DFT results

At the DFT-PBE level, Ge3C (space group P21/m, monoclinic) shows an E_f of 0.8 eV atom⁻¹.
According to DFT-PBEsol, SrPdCdGa2 (space group P4/nmm, tetragonal) has an E_f of -0.6 eV atom⁻¹.